Calculations on substitutional Mg at the Si site 0.7 Å below the Si/Ti-terminated TiSi(210) surface (setting with a > c > b, off-site relaxation of Mg) with r2SCAN+rVV10 on rescaled rev-vdW-DF2 geometries (remark: the same calculation in rev-vdW-DF2 missed its lab check on pure metals) yield a formation energy of substitutional Mg on the Si site (referenced to the elemental solids) of 2.54 eV and an E_seg (vs. equivalent site 5.0 Å deep, negative when this site is preferred) of -0.25 eV.

With BEEF-vdW on rescaled rev-vdW-DF2 geometries, we obtain for Pd in place of one Ti atom 4.2 Å below the Si-terminated C49-TiSi2(021) surface (axes a < c < b) (remark: the same calculation in rev-vdW-DF2 missed its lab check on pure metals; the real surface would probably be partly covered by its own adatoms) a formation energy of substitutional Pd on the Ti site (referenced to the elemental solids) of 2.61 eV and an E_seg (vs. equivalent site 4.5 Å deep, negative when this site is preferred) of 0.07 eV.